Within DFT (PBEsol), an isolated sheet of calcium cadmium chloride CaCdCl4 is found to have a min. optical phonon freq. at Γ (imag. as negative) of 53.99 cm⁻¹.